## clean Mo(110) surface, surface Mo atom (bonded to 10 Mo, and to F of the adsorbate; 0.1 Å above the adsorbate-free surface's top heavy atom) beside reacted SiMe3F (split into C2H6FSi (on Mo) and CH3 (on Mo)), areal coverage of 0.89 per square nanometer
RPBE ΔSCF on r²SCAN+rVV10 geometries results
remark: its lab check passed, but had no case like this; other products may be lower
core-level Mo 3d5/2 binding energy (from the Fermi level, calibrated to one measured line): 227.84 eV
core-level Mo 3d5/2 binding-energy shift (relative to the substrate's own line): -0.06 eV